Calculated properties

| Formula | Symmetry | Functional | Largest spin moment on one atom [μB] |
|---|---|---|---|
| Mg<sub>2</sub>VO<sub>3</sub> | No. 12 | MS1 | 2.509 |